{"formula": "indium zinc oxide (amorphous, 1 In per 3 Zn)", "case": "Zn atom (bonded to 4 O at 1.90 to 1.98 Å), quenched sample no. 7, free of defects", "xc": "HSE06 on r2SCAN geometries", "remark": "such values missed their lab check; a learned potential made the glass", "C_Q(⁶⁷Zn) [MHz]": -15.5}
{"formula": "gallium zinc oxide (amorphous, 5 Ga per 1 Zn)", "case": "Zn atom (bonded to 4 O at 1.94 to 2.11 Å), quenched sample no. 4, free of defects", "xc": "DFT-r2SCAN", "remark": "such values missed their lab check; a learned potential made the glass", "C_Q(⁶⁷Zn) [MHz]": 23.2, "EFG asymmetry parameter η": 0.80}
{"formula": "amorphous In-Ga-Zn oxide (In:Ga:Zn = 1:4:1)", "case": "Zn atom (bonded to 4 O; 3.22 Å from the defect) at interstitial H (charge -1; as a hydroxyl; nearest metals Zn at 2.7 Å, In at 2.7 Å, In at 3.1 Å, Zn at 3.2 Å and Ga at 3.3 Å)", "xc": "HSE06 on r2SCAN geometries", "remark": "such values missed their lab check; a learned potential made the glass; metals trap two of the electrons, and in HSE06 such forms are almost never as stable as charge +1", "C_Q(⁶⁷Zn) [MHz]": 17.6}
{"formula": "amorphous In-Zn oxide (In:Zn = 1:2)", "case": "Zn atom (bonded to 4 O; to 5 O without the defect; 3.97 Å from the defect) at interstitial H (charge -1; as H on metal; nearest metals In at 1.8 Å, Zn at 1.9 Å, Zn at 2.1 Å, In at 2.9 Å and In at 2.9 Å)", "xc": "HSE06 on r2SCAN geometries", "remark": "such values missed their lab check; a learned potential made the glass; usually not the lowest form at this charge", "C_Q(⁶⁷Zn) [MHz]": -22.8}
{"formula": "amorphous Ga-Zn oxide (Ga:Zn = 1:5)", "case": "Zn atom (bonded to 5 O; 3.56 Å from the defect) at interstitial H (charge -1; as H on metal; nearest metals Zn at 1.7 Å, Zn at 1.7 Å, Zn at 2.2 Å, Zn at 2.8 Å and Zn at 3.4 Å)", "xc": "LAK on r2SCAN geometries", "remark": "such values missed their lab check; a learned potential made the glass; usually not the lowest form at this charge", "C_Q(⁶⁷Zn) [MHz]": -26.6}
{"formula": "amorphous In-Ga-Zn-O (In:Ga:Zn = 2:1:3)", "case": "Zn atom (bonded to 4 O; 3.14 Å from the defect) at an O vacancy holding two H (charge 0; as two H on metals; the missing O was bonded to 3 In and 1 Zn; nearest metals In at 2.0 Å, Zn at 2.3 Å, In at 2.5 Å, In at 2.5 Å and Zn at 2.6 Å)", "xc": "HSE06 on r2SCAN geometries", "remark": "such values missed their lab check; a learned potential made the glass", "C_Q(⁶⁷Zn) [MHz]": 41.5}
{"formula": "amorphous Ga-Zn oxide (Ga:Zn = 1:1)", "case": "Zn atom (bonded to 4 O at 1.91 to 2.04 Å), defect-free, quenched sample 8", "xc": "DFT-r2SCAN", "remark": "such values missed their lab check; a learned potential made the glass", "C_Q(⁶⁷Zn) [MHz]": 21.5, "EFG asymmetry parameter η": 0.29}
{"formula": "amorphous In-Ga-Zn oxide (In:Ga:Zn = 1:1:2)", "case": "Zn atom (bonded to 4 O at 1.90 to 2.10 Å), defect-free, quenched sample 7", "xc": "DFT-r2SCAN", "remark": "such values missed their lab check; a learned potential made the glass", "C_Q(⁶⁷Zn) [MHz]": -20.7, "EFG asymmetry parameter η": 0.61}
{"formula": "amorphous In-Zn oxide (In:Zn = 2:1)", "case": "Zn atom (bonded to 4 O; to 5 O without the defect; 2.35 Å from the defect) at an O vacancy (charge +2; the missing O was bonded to 4 In and 1 Zn; nearest metals In at 2.3 Å, In at 2.3 Å, Zn at 2.4 Å, In at 2.4 Å and In at 2.5 Å)", "xc": "LAK on r2SCAN geometries", "remark": "such values missed their lab check; a learned potential made the glass", "C_Q(⁶⁷Zn) [MHz]": 32.8}
{"formula": "amorphous In-Ga-Zn oxide (In:Ga:Zn = 2:1:2)", "case": "Zn atom (bonded to 4 O; 3.61 Å from the defect) at interstitial H (charge -1; as H on metal; nearest metals Ga at 1.6 Å, Ga at 1.9 Å, Zn at 3.1 Å, In at 3.1 Å and Ga at 3.4 Å)", "xc": "LAK on r2SCAN geometries", "remark": "such values missed their lab check; a learned potential made the glass; usually not the lowest form at this charge; includes a lasting rearrangement of the glass", "C_Q(⁶⁷Zn) [MHz]": 17.3}
{"formula": "amorphous In-Ga-Zn-O (In:Ga:Zn = 1:3:6)", "case": "Zn atom (bonded to 4 O; 4.00 Å from the defect) at an O vacancy (charge +2; the missing O was bonded to 1 Ga and 2 Zn; nearest metals Zn at 1.8 Å, Ga at 2.4 Å, Zn at 2.5 Å, Zn at 2.7 Å and Ga at 2.8 Å)", "xc": "LAK on r2SCAN geometries", "remark": "such values missed their lab check; a learned potential made the glass; includes a lasting rearrangement of the glass", "C_Q(⁶⁷Zn) [MHz]": -23.8}
{"formula": "amorphous In-Ga-Zn-O (In:Ga:Zn = 5:1:3)", "case": "Zn atom (bonded to 4 O; 2.16 Å from the defect) at an O vacancy (charge +2; the missing O was bonded to 1 In and 3 Zn; nearest metals Zn at 2.2 Å, In at 2.2 Å, Zn at 2.3 Å, Zn at 2.3 Å and In at 2.8 Å)", "xc": "LAK on r2SCAN geometries", "remark": "such values missed their lab check; a learned potential made the glass", "C_Q(⁶⁷Zn) [MHz]": 38.8}
{"formula": "amorphous In-Ga-Zn-O (In:Ga:Zn = 3:2:1)", "case": "Zn atom (bonded to 3 O; to 4 O without the defect; 2.70 Å from the defect) at an O vacancy holding one H (charge -1; as H on metal; the missing O was bonded to 1 In, 1 Ga and 2 Zn; nearest metals Ga at 1.8 Å, Zn at 2.1 Å, In at 2.4 Å, Zn at 2.7 Å and Ga at 3.2 Å)", "xc": "HSE06 on r2SCAN geometries", "remark": "such values missed their lab check; a learned potential made the glass; it may ionize in a larger cell; metals trap two of the electrons, and in HSE06 such forms are almost never as stable as charge +1", "C_Q(⁶⁷Zn) [MHz]": 55.2}
{"formula": "amorphous In-Zn oxide (In:Zn = 1:5)", "case": "Zn atom (bonded to 4 O at 1.95 to 1.99 Å), defect-free, quenched sample 3", "xc": "HSE06 on r2SCAN geometries", "remark": "such values missed their lab check; a learned potential made the glass", "C_Q(⁶⁷Zn) [MHz]": 19.5}
{"formula": "indium zinc oxide (amorphous, 1 In per 1 Zn)", "case": "Zn atom (bonded to 5 O; to 4 O without the defect; 2.62 Å from the defect) at interstitial H (charge +1; as a hydroxyl; nearest metals Zn at 2.5 Å, Zn at 2.6 Å, Zn at 2.6 Å, In at 2.6 Å and In at 2.8 Å)", "xc": "DFT-r2SCAN", "remark": "such values missed their lab check; a learned potential made the glass", "C_Q(⁶⁷Zn) [MHz]": 13.1, "EFG asymmetry parameter η": 0.19}
{"formula": "amorphous In-Ga-Zn-O (In:Ga:Zn = 4:2:3)", "case": "Zn atom (with a share of the trapped electrons; neighbours O at 1.91, 1.98 and 2.33 Å; nearest metal Ga at 2.50 Å; 1.72 Å from the defect) at an O vacancy (charge 0; the missing O was bonded to 1 In, 1 Ga and 2 Zn; nearest metals Ga at 1.5 Å, Zn at 1.7 Å, Zn at 2.1 Å, In at 2.4 Å and Zn at 3.4 Å)", "xc": "HSE06 on r2SCAN geometries", "remark": "such values missed their lab check; a learned potential made the glass; the sign means little, as η is near 1", "C_Q(⁶⁷Zn) [MHz]": 30.0, "EFG asymmetry parameter η": 0.94}
{"formula": "gallium zinc oxide (amorphous, 2 Ga per 1 Zn)", "case": "Zn atom (bonded to 4 O; 3.27 Å from the defect) at interstitial H (charge -1; as a hydroxyl; nearest metals Zn at 2.3 Å, Ga at 2.4 Å, Zn at 2.9 Å, Ga at 2.9 Å and Ga at 3.1 Å)", "xc": "DFT-r2SCAN", "remark": "such values missed their lab check; a learned potential made the glass; metals trap two of the electrons; includes a lasting rearrangement of the glass", "C_Q(⁶⁷Zn) [MHz]": -11.3, "EFG asymmetry parameter η": 0.87}
{"formula": "amorphous In-Ga-Zn-O (In:Ga:Zn = 2:3:1)", "case": "Zn atom (bonded to 3 O and 1 H; to 4 O without the defect; 1.68 Å from the defect) at an O vacancy holding one H (charge +1; as H on metal; the missing O was bonded to 1 In, 1 Ga and 2 Zn; nearest metals Zn at 1.9 Å, Zn at 2.0 Å, Ga at 2.1 Å, In at 2.4 Å and In at 3.3 Å)", "xc": "HSE06 on r2SCAN geometries", "remark": "such values missed their lab check; a learned potential made the glass", "C_Q(⁶⁷Zn) [MHz]": 16.6}
{"formula": "amorphous Ga-Zn oxide (Ga:Zn = 1:2)", "case": "Zn atom (bonded to 5 O at 1.98 to 2.25 Å), defect-free, quenched sample 6", "xc": "HSE06 on r2SCAN geometries", "remark": "such values missed their lab check; a learned potential made the glass", "C_Q(⁶⁷Zn) [MHz]": 11.4}
{"formula": "amorphous In-Ga-Zn-O (In:Ga:Zn = 3:1:2)", "case": "Zn atom (bonded to 4 O; 2.29 Å from the defect) at interstitial H (charge -1; as H on metal; nearest metals In at 1.9 Å, In at 2.0 Å, Zn at 2.3 Å, Zn at 2.8 Å and In at 3.2 Å)", "xc": "HSE06 on r2SCAN geometries", "remark": "such values missed their lab check; a learned potential made the glass; usually not the lowest form at this charge", "C_Q(⁶⁷Zn) [MHz]": 17.5}
{"formula": "amorphous In-Ga-Zn-O (In:Ga:Zn = 5:1:6)", "case": "Zn atom (bonded to 5 O at 1.96 to 2.26 Å), quenched sample no. 5, free of defects", "xc": "HSE06 on r2SCAN geometries", "remark": "such values missed their lab check; a learned potential made the glass", "C_Q(⁶⁷Zn) [MHz]": -23.2}
{"formula": "InGaZnO4 in the amorphous state", "case": "Zn atom (bonded to 4 O; 2.45 Å from the defect) at an O vacancy (charge +2; the missing O was bonded to 1 In, 1 Ga and 2 Zn; nearest metals Zn at 1.9 Å, Ga at 2.0 Å, Zn at 2.4 Å, In at 2.5 Å and Ga at 3.2 Å)", "xc": "HSE06 on r2SCAN geometries", "remark": "such values missed their lab check; a learned potential made the glass", "C_Q(⁶⁷Zn) [MHz]": -28.7}
{"formula": "amorphous In-Ga-Zn-O (In:Ga:Zn = 1:3:2)", "case": "Zn atom (bonded to 4 O at 1.90 to 2.10 Å), quenched sample no. 6, free of defects", "xc": "HSE06 on r2SCAN geometries", "remark": "such values missed their lab check; a learned potential made the glass", "C_Q(⁶⁷Zn) [MHz]": 25.0}
{"formula": "amorphous In-Ga-Zn-O (In:Ga:Zn = 10:1:1)", "case": "Zn atom (bonded to 5 O; 3.36 Å from the defect) at interstitial H (charge +1; as a hydroxyl; nearest metals In at 2.5 Å, In at 2.6 Å, In at 2.6 Å, In at 2.7 Å and In at 3.2 Å)", "xc": "LAK on r2SCAN geometries", "remark": "such values missed their lab check; a learned potential made the glass", "C_Q(⁶⁷Zn) [MHz]": -16.6}